Within r²SCAN, cubic Al$_4$CaNa (F$\bar{4}$3m) is found to have a solar absorption efficiency of a flat surface of 29 %, a localised surface plasmon Q factor (−ε$_1$/ε$_2$) for 633 nm light of 0.93, a reflectance (633 nm) of 69 %, a daylight transmittance at a film thickness of 10 nm of 34 %, a variation of reflectance R with polarisation at 633 nm of 0 points and an intermediate-to-maximum principal plasma frequency ratio of 1.